Simulation summary

| Compound | Space group | System | Theory | Remark | Result |
|---|---|---|---|---|---|
| the gas-phase reaction Ir(EtCp)(cod) + H2O → Ir(OH)(cod) + EtCpH | - | cod: 1,5-cyclooctadiene | PBE0-D3(BJ) | not checked against measurements | ΔrH(298 K) 210.3 kJ mol⁻¹; ΔrS(298 K, 1 bar) 55 J/(mol K) |
| dissociative ionization of gaseous RuOI into RuO + I⁺ + 2 e⁻ by electron impact | - | - | B2GP-PLYP-D3(BJ)//ωB97X-D3(BJ) | not checked against measurements; includes a large, rough spin-orbit shift; a ground state's spin is unsure | thermochemical onset at 0 K 12.84 eV |
| monoclinic indium gallium zinc oxide (InGaZnO4) | P2/m, monoclinic | Os-on-Ga substitution (Os_{Ga}), Ga and Zn ordered in rows, charge +3, spin 1, about Cs symmetry, nucleus: O with 1 Os at 1.76 Å and 2 Zn at 2.15 Å, 1.76 Å from the atom with the most spin | r²SCAN on HSE06 geometries | in a test radical the isotropic part was over 25% off the all-electron value | ¹⁷O isotropic hyperfine coupling constant -10.7 MHz; ¹⁷O anisotropic HFCC A_aniso (A∥ = A_iso + 2A_aniso) -14.3 MHz |
| amorphous multicomponent oxide with In, Ga and Zn cations in a mole ratio of 4:2:3 | - | In atom (bonded to 6 O; 2.92 Å from the defect) at interstitial H (charge -1; as H on metal; nearest metals Zn at 1.6 Å, In at 2.1 Å, In at 2.9 Å, In at 3.0 Å and In at 3.1 Å) | r2SCAN | not checked against measurements; a learned potential made the glass; usually not the lowest form at this charge; without the cell's charged background, about 0.2 eV higher per unit of positive charge; with the core hole its sign may differ | ΔEB(In 1s, initial state) with respect to the pristine-film In average -0.30 eV; initial-state In 1s core-level binding energy shift relative to the same atom in the defect-free structure 0.01 eV |
| wurtzite CoO(0001) with 5.7 bridging OH per nm² (a model of cobalt's native oxide) | - | reaction OH* + aniline → NHPh* + H2O, 1.40 nm² cell, gas at 10 Pa | transition-state theory on optB88-vdW//r²SCAN+rVV10 | r2SCAN+rVV10 missed its lab check on sticking probabilities; includes a rearrangement of the surface; this method nearly closes the oxide's gap | log10 of the site-normalised net rate (s⁻¹) at 150 °C, parallel reactions not considered 0.1; log10 of the site-normalised net rate (s⁻¹) at 250 °C, parallel reactions not considered 3.2; log10 of the site-normalised net rate (s⁻¹) at 350 °C, parallel reactions not considered 3.6; log10 of the site-normalised net rate (s⁻¹) at 450 °C, parallel reactions not considered 3.5 |
| gas-phase reaction Al(tBu)3 + H2O → Al(tBu)2(OH) + isobutane | - | - | transition-state theory on r²SCAN-D4//PBE0-D3(BJ) | not checked against measurements; the reactants first form a complex; the barrier from the reactants' complex may be much higher | common logarithm of the pseudo-unimolecular rate constant in s⁻¹ at 200 °C with the co-reactant at 100 Pa 5.8; common logarithm of the pseudo-unimolecular rate constant in s⁻¹ at 300 °C with the co-reactant at 100 Pa 5.2; common logarithm of the pseudo-unimolecular rate constant in s⁻¹ at 400 °C with the co-reactant at 100 Pa 4.8 |
| Cu adatom at a close-packed step on Cu(100) with W at alternate step-edge sites | - | - | transition-state theory on PBEsol | the same calculation in r2SCAN+rVV10 missed its lab check on barriers; the added element's arrangement is assumed | intralayer hop rate per path on the terrace, 25 °C 17 s⁻¹; intralayer hop rate per path on the terrace, 100 °C 3300 s⁻¹; intralayer hop rate per path on the terrace, 250 °C 1.3e+06 s⁻¹; intralayer hop rate per path on the terrace, 400 °C 3.5e+07 s⁻¹ |
| Mo | Im-3m | Al-Al pair (Al on Mo's site), 108-site supercell | RPBE on rescaled r²SCAN geometries | the same calculation in r2SCAN missed its lab check on indium's pairs in Cu and Ag; may not be converged with the k-mesh | maximum binding energy among the configurations examined (attraction positive) 0.023 eV |
| 4H-carborundum | P6_3mc, hexagonal | H–Mg complex (H_{i}–Mg_{Si}), 4H polytype, charge +1, spin 1, on the quasi-cubic site of Si, about Cs symmetry, nucleus: Mg with 4 C at 2.10 to 2.16 Å, part of the defect, 2.13 Å from the atom with the most spin | DD-PBE0 on HSE06 geometries | the isotropic part lacks core polarization | ²⁵Mg isotropic hyperfine coupling constant 9.59 MHz; dipolar hyperfine constant b(²⁵Mg) with A∥ = a + 2b 1.50 MHz |
| orthorhombic titanium disilicide (TiSi2) | Fddd, orthorhombic | random vacancies on the Si sublattice, Si-site fraction 4%, overall site fraction 2.9/100 | PBEsol | - | density of states at the Fermi level 0.46 states/(eV atom) |
| Ru(0001), with a quarter layer of O in hcp hollows (2×2) | - | N atom (bonded to 2 C and Si) of intact adsorbed SiMe3(NMe2), coverage 0.99 per nm² | RPBE ΔSCF on r²SCAN+rVV10 geometries | its lab check passed, but had no case like this | N 1s core-level binding energy relative to EF (calibrated against one experimental peak) 398.41 eV |
| intact Ga–O bond near the amorphous Al2O3/amorphous In3GaZn2O8 interface | - | 0.4 Å into the amorphous Al2O3 from interface 1, total charge 0, reaction: Ga-O + H2O → Ga-OH + H-O | HISS | one path at one site in one model; not checked against measurements | initial-state energy on the reaction path, measured from the bare neutral site and isolated H2O -0.06 eV; ΔETS vs. neutral site + H2O(g) 0.75 eV |
| the gas-phase protolysis WF6 + H2O2 → W(OOH)F5 + HF | - | - | transition-state theory with Eckart tunneling on ωB97M-V//ωB97X-D3(BJ) | this method missed its lab check on rates | log10 P_rxn (per collision, T = 100 °C, high-pressure limit) -15.7; log10 P_rxn (per collision, T = 200 °C, high-pressure limit) -13.4; log10 P_rxn (per collision, T = 300 °C, high-pressure limit) -11.8; log10 P_rxn (per collision, T = 400 °C, high-pressure limit) -10.7 |
| amorphous HfO2 with 6.7 OH/nm² | - | reaction O-H* + HfCp(NMe2)3 → O-Hf(C5H5)(NMe2)2* + HNMe2 (HfCp(NMe2)3 = (cyclopentadienyl)tris(dimethylamido)hafnium) at a full inhibitor layer of 2,2,6,6-tetramethyl-3,5-heptanedione (enol) (bound by Hthd + OH* → C11H19O2* + H2O; 1.7 per nm²), less one molecule per cell,, 1.19 nm² supercell, gas pressure 10 Pa | transition-state theory on optB88-vdW//r²SCAN+rVV10 | not checked against measurements; one patch of a glass that a learned potential made; with estimated vibrations | log10 of the site-normalised net rate (s⁻¹) at 150 °C, parallel reactions not considered 4.1; log10 of the site-normalised net rate (s⁻¹) at 250 °C, parallel reactions not considered 4.1; log10 of the site-normalised net rate (s⁻¹) at 350 °C, parallel reactions not considered 3.9 |
| monoclinic zirconium(IV) oxide | P2_1/c, monoclinic | Cu-on-Zr substitution (Cu_{Zr}), charge +1, spin 1, about C1 symmetry, nucleus: Zr with 7 O at 2.04 to 2.36 Å, 2.36 Å from the atom with the most spin | r²SCAN on HSE06 geometries | hardly checked against measurements for such a metal; a lower, rearranged state exists; the isotropic part lacks core polarization; in a test radical the isotropic part was over 25% off the all-electron value | b(⁹¹Zr) (axial hf coupling, A∥ = a + 2b) -0.31 MHz |
| a-In-Ga-O (cation ratio In:Ga = 1:1) | - | O atom (of a hydroxyl; neighbours Ga at 1.88 Å (which has 4 O), Ga at 2.12 Å (5 O), In at 2.39 Å (6 O); H at 0.999 Å; 1.0 Å from the defect) at interstitial H (charge +1; as a hydroxyl; nearest metals Ga at 2.3 Å, Ga at 2.3 Å, Ga at 2.5 Å, Ga at 2.9 Å and In at 3.2 Å) | LAK ΔSCF on r²SCAN geometries | a learned potential made the glass; without the cell's charged background, about 0.2 eV higher per unit of positive charge | O 1s core-level binding energy shift relative to the O average in the defect-free film 1.51 eV |
| CH3C(CH2)NH2 adsorbed on Ni-terminated δ-Ni2Si(100) (axes b < a < c) | - | - | detailed balance with unit sticking on rev-vdW-DF2 | this method missed its lab check on binding energies | base-10 logarithm of the desorption rate constant in s⁻¹ at 200 °C -1.0; base-10 logarithm of the desorption rate constant in s⁻¹ at 300 °C 2.3; base-10 logarithm of the desorption rate constant in s⁻¹ at 400 °C 4.6 |
| gaseous Ru(PhEt)(C4H6) | - | name: (butadiene)(ethylbenzene)ruthenium | B2GP-PLYP-D3(BJ)//ωB97X-D3(BJ) | not checked against measurements | first vertical ionization energy 7.07 eV; adiabatic ionisation potential (AIP) 6.48 eV |
| the aqueous equilibrium [Zn(CH2N5)(H2O)5]⁺ ⇌ [Zn(CH2N5)(OH)(H2O)2] + 2 H2O + H⁺ | - | ligand, in any protonation state: 5-aminotetrazolate | LC-ωPBE-D3(BJ)/SMD//B3LYP-D4 with no outer waters and a literature proton hydration energy | the same calculation in ωB97M-V/SMD missed its lab check; the method's mean absolute error on like measurements is 4.1 log units | dissociation constant (pKa, 25 °C) 7.0 |
| TaSn2 | Fddd | r2SCAN structure, axes a < b < c | r²SCAN + spin-orbit coupling | - | ρ₀λ product along a (constant mean free path approximation) 20.4 ×10⁻¹⁶ Ω m²; b-axis ρ₀λ figure of merit in the constant-mean-free-path approximation 16.7 ×10⁻¹⁶ Ω m²; ρ₀λ product along c (constant mean free path approximation) 25.0 ×10⁻¹⁶ Ω m²; resistivity scaling figure of merit ρλ (constant-λ approximation, from orientation-averaged σ) 20.2 ×10⁻¹⁶ Ω m² |
| CaF2 | Fm-3m | cleavage on the (110) plane, fluorite-type structure, cut between atomic planes 1.92 Å apart, with Ca and F outermost on both sides | r2SCAN | not checked against measurements | Griffith work of fracture after relaxation in a 1×1 in-plane cell (both fracture surfaces together) 1.486 J/m2; unrelaxed work of separation (both surfaces combined) 1.738 J/m2; critical cleavage stress σc for rigid separation 12.3 GPa; separation δ at maximum traction 0.49 angstrom; unrelaxed cleavage energy per broken bond 0.28 eV |
| oxygen vacancy in TiN(001)/m-HfO2(010)/TiN(001) stack (+3.7 O/nm²) | - | interface 1, 2.0 Å from the electrode's outermost plane, site bonded to 2 Hf and 1 Ti, 9.4×10¹³ /cm² | PBEsol | one site in one model; only metastable here | number of electrons transferred from the defect to the electrode (Bader) 0.89 |
| scandium-doped GaN, hexagonal BN-like polymorph with planarity enforced, 33.3% cation-site doping | - | epitaxial constraint: wurtzite-phase (0001), biaxial strain +2%, single quasirandom configuration, Ga32Sc16N48 | PBEsol | not checked against measurements | relative energy (wurtzite film = 0) 200.4 meV per formula unit |
| F-doped silicon oxide (SiOF) with 7 at.% F (amorphous Si36F8O68 model) | - | one H2O molecule | rev-vdW-DF2 on r²SCAN+rVV10 geometries | not checked against measurements; the glass is a bond-switching model | insertion energy at the most favorable site (from the gas phase, negative when bound, median across 5 cells) -0.42 eV |
| rutile SnO2 | P42/mnm | Ge on Sn's site, neutral, 1e20 defects/cm³, averaged over directions | r²SCAN + T-matrix and Boltzmann transport | this method missed its lab check | LTC at room temperature with the defect modelled solely by its mass difference ΔM 44.2 W m-1 K-1; LTC at room temperature with the defect modelled solely by changes in interatomic force constants 44.1 W m-1 K-1 |
| loss of H⁻ from RhH3 on gas-phase electron attachment to leave neutral RhH2 | - | - | B2GP-PLYP-D3(BJ)//ωB97X-D3(BJ) | not checked against measurements | thermochemical onset at 0 K 2.36 eV |
| an isolated pair of neutral He and Ba atoms | - | lowest electronic state found | scalar-relativistic r²SCAN | - | gap from the lowest to the next electron configuration found with the atoms 0.1 Å apart 0.10 eV; gap from the lowest to the next electron configuration found with the atoms 0.125 Å apart 0.34 eV; gap from the lowest to the next electron configuration found with the atoms 0.15 Å apart 0.14 eV; gap from the lowest to the next electron configuration found with the atoms 0.2 Å apart 0.25 eV; gap from the lowest to the next electron configuration found with the atoms 0.25 Å apart 0.40 eV; gap from the lowest to the next electron configuration found with the atoms 0.3 Å apart 0.20 eV |
| neutral S atom interacting with a neutral Ga atom in vacuum | - | lowest-lying state found, measured from the free-atom dissociation limit | scalar-relativistic CCSD(T) | not checked against measurements | energy relative to the separated atoms at R = 0.5 Å 972.6 eV; energy relative to the separated atoms at R = 0.6 Å 540.3 eV; energy relative to the separated atoms at R = 0.7 Å 301.9 eV; energy relative to the separated atoms at R = 0.8 Å 178.0 eV; energy relative to the separated atoms at R = 0.9 Å 110.6 eV; energy relative to the separated atoms at R = 1 Å 70.96 eV |
| CH3C(C)O adsorbed on the Ir (111) facet | - | - | r²SCAN+rVV10//rev-vdW-DF2 | the same calculation in rev-vdW-DF2 missed its lab check | formation energy E_f with respect to gaseous CH4, H2O and H2 3.14 eV |
| NH2 coadsorbed with acac on Rh(111) (acac preadsorbed at 1.9 nm⁻²) | - | 1.57 nm² cell, acac: acetylacetonate | r²SCAN+rVV10//rev-vdW-DF2 | the same calculation in rev-vdW-DF2 missed its lab check on clean surfaces; the slab's lower magnetic state isn't used | reaction energy of formation from gaseous NH3 and gaseous H2 -0.61 eV |
| Si2N2O (amorphous, surface groups per nm²: 1.7 NH2, 3.4 OH, 3.4 NH) | - | etch step (*NH)2(*O)SiF + HF(g) + NH3(g) → (*NH)(*O)SiF2 + *NH2 + NH3(g) (HF breaking the Si-N back bond, with NH3 as the proton's relay), Si site with initial bond lengths Si–F 1.59 Å, Si–O 1.64 Å, Si–N 1.69 and 1.71 Å, 1.71 Å bond cleaved, 1.18 nm² cell | r²SCAN+rVV10 | one patch of a glass that a learned potential made; one site of one small amorphous model; the surface is metastable, as it has a lower form | E_HOMO − E_vac of the slab before reaction -5.53 eV; lowest unoccupied level of the slab relative to the vacuum level before reaction -1.09 eV |
| hydroxylated α-cristobalite SiO2(101) with 4.9 single silanols per nm² | - | etch step (*NH)(*O)2SiF + HCl(g) → (*O)2SiClF···*NH2 (HCl adding across the Si-N back bond; NH in place of one of the site's O neighbours), surface unit cell of 1.63 nm² | r²SCAN+rVV10 | - | Si-Cl separation at the saddle point (bond formed in the reaction) 2.66 angstrom; N-H separation at the saddle point (bond formed in the reaction) 1.05 angstrom; Cl-H separation at the saddle point (bond broken in the reaction) 2.11 angstrom; lower bound on the imaginary-mode wavenumber of the transition state 87 cm⁻¹ |